{"compound": "PdCd7Ag16Ge8S32", "space_group": "#1", "method": "r2SCANh", "mean atomic volume [Å³/atom]": 22.8}
{"compound": "barium sulfate", "space_group": "#62", "method": "DFT (r2SCAN)", "ρ_calc [g/cm³]": 4.45, "formation energy with respect to competing phases [meV per atom]": -156, "cohesive energy of the solid [eV per atom]": 5.15, "experiment": "density = 4.5 g/cm³ (rhombic), cohesive energy = 2929 kJ/mol (298.15 K, enthalpy of atomisation at 298 K)"}
{"compound": "W3TiCsSi8N16", "space_group": "#187", "method": "DFT (r2SCAN)", "net spin moment [μB per atom]": 0.00}
{"compound": "vanadium ditelluride", "space_group": "#164", "method": "r2SCAN+rVV10", "remark": "another defect is cheaper", "minimum site-exchange energy of two unlike atoms [eV]": 4.31}
{"compound": "Li2ZrO3", "space_group": "Fddd", "method": "PBE0", "mean atomic volume [Å³/atom]": 10.4}
{"compound": "Be2HfMg3B26", "space_group": "#1", "method": "r2SCAN+rVV10", "elastic shear modulus [GPa]": 166, "E [GPa]": 379}
{"compound": "WLaO4", "space_group": "#36", "system": "(010) facet", "method": "PET-MAD, on structures that it relaxed and DFT didn't", "remark": "on (010), next to La and O", "activation energy for dissociative chemisorption of H2(g) (ML potential energies and geometries) [eV]": 1.68, "energy barrier for H2(ads) dissociation from a machine learning force field (MLFF), with structures optimised by the same model [eV]": 1.79, "energy of the H2 dissociation transition state, optimised and evaluated with a machine-learned interatomic potential [eV]": 1.68, "co-adsorption energy of neighbouring H2 fragments from a machine-learning interatomic potential at its own optimised geometries [eV]": 1.11}
{"compound": "ScYSb", "space_group": "#129", "method": "r2SCAN+rVV10", "formation energy from the elements [eV per atom]": -1.03}
{"compound": "defect chalcopyrite cadmium thiogallate", "system": "(101) facet", "method": "r2SCAN+rVV10", "specific surface energy [J/m²]": 0.68}
{"compound": "TiSc2O5", "space_group": "#36", "method": "hybrid DFT (HSE06)", "mean atomic volume [Å³/atom]": 12.4}
{"compound": "CuLaSe2", "space_group": "#14", "method": "a learned potential, on slabs that it relaxed and DFT didn't", "⟨γ⟩_Wulff (MLIP-relaxed slabs, not DFT-relaxed) [J/m²]": 0.63, "percentage area of the dominant form in the equilibrium habit, from slabs optimised with a machine-learned interatomic potential and not DFT [%]": 40, "equilibrium morphology flatness from MLFF-optimised slabs without DFT re-optimisation": 1.22, "elongation of the equilibrium crystal shape from slabs relaxed with a machine-learned potential rather than DFT": 1, "sphericity Ψ of the Wulff construction from slabs optimized with a machine-learned interatomic potential and not with DFT": 0.90}
{"compound": "NbSrO3", "space_group": "#2", "method": "DFT (r2SCAN)", "elastic shear modulus [GPa]": 46, "E [GPa]": 122}
{"compound": "In2Ni6O9", "space_group": "#148", "method": "r2SCAN+U", "ρ_calc [g/cm³]": 6.80, "formation energy with respect to competing phases [meV per atom]": 72}
{"compound": "Ti4MgN5", "space_group": "#71", "system": "isolated Zn solute atom", "method": "DFT (r2SCAN)", "heat of solution of zinc on the magnesium sublattice [eV]": 1.22, "enthalpy of solution of Zn substituting for Mg at the solubility limit [eV]": 1.22, "ΔV per Zn-for-Mg substitution [Å^3]": 0.5}
{"compound": "Ru3YO9", "space_group": "#36", "method": "r2SCAN+rVV10", "net spin moment [μB per atom]": 0.00}
{"compound": "CoAl3", "space_group": "P63/mmc", "method": "DFT (r2SCAN)", "calculated VBM–CBM gap [eV]": 0.00}
{"compound": "Al2Ga4MnTa", "space_group": "#115", "method": "DFT (r2SCAN)", "formation energy from the elements [eV per atom]": -0.19}
{"compound": "Al2Ni10Y5", "space_group": "#44", "system": "compare: mixture", "method": "RPBE against the same mixture relaxed again", "RPBE energy relative to the mixture of competing phases [meV per atom]": 50}
{"compound": "Ga2Se5", "space_group": "#12", "method": "r2SCAN, over all directions", "CBM effective mass [m_e]": 0.24}
{"compound": "Al6RbSi2F27", "space_group": "#155", "method": "DFT (r2SCAN)", "mean atomic volume [Å³/atom]": 11.6}
{"compound": "CsAsO3", "space_group": "P21/c", "system": "neutral O vacancy, O-rich", "method": "r2SCAN+rVV10", "E_f [eV]": 1.86}
{"compound": "SnLa6Te7", "space_group": "#2", "method": "r2SCAN+rVV10", "bulk elastic modulus [GPa]": 35}
{"compound": "Ir4Fe", "space_group": "#87", "method": "DFT (r2SCAN)", "elastic shear modulus [GPa]": 177, "E [GPa]": 449}
{"compound": "Al6Li2FrSb3Te6", "space_group": "#115", "method": "DFT (r2SCAN)", "ρ_calc [g/cm³]": 4.46, "formation energy with respect to competing phases [meV per atom]": 33}
{"compound": "TlNa7Cl8", "space_group": "#166", "method": "r2SCAN+rVV10", "net spin moment [μB per atom]": 0.00}
{"compound": "ScLuC", "space_group": "#160", "method": "r2SCAN+D4", "remark": "the magnetic order is undecided", "site magnetic moment (max.) [μB]": 0.03, "saturation magnetisation μ_0M_s [T]": 0.04, "magnitude of the spin polarisation of the Fermi-level density of states [%]": 29}
{"compound": "cesium monosilicide", "space_group": "#15", "method": "r2SCAN+rVV10", "net spin moment [μB per atom]": 0.00}
{"compound": "V5Si16", "space_group": "C2", "system": "(001) surface", "method": "DFT (r2SCAN)", "vacuum work function [eV]": 4.39}
{"compound": "Ga2NiSc", "space_group": "#63", "system": "(112) facet", "method": "DFT (r2SCAN)", "adsorption energy of intact CH4 (r²SCAN) [eV]": -0.16}
{"compound": "C12As4N12BrF31", "space_group": "#1", "system": "(-111) facet", "method": "r2SCAN+rVV10", "specific surface energy [J/m²]": 0.14}
{"compound": "CsCl-type NiMn", "method": "DFT (r2SCAN)", "site magnetic moment (max.) [μB]": 3.78, "saturation magnetisation μ_0M_s [T]": 2.25, "magnitude of the spin polarisation of the Fermi-level density of states [%]": 39, "energy advantage of parallel spin alignment over the best alternative arrangement [meV per magnetic atom]": 139}
{"compound": "WTi2Si6", "space_group": "#180", "method": "DFT (r2SCAN)", "net spin moment [μB per atom]": 0.00}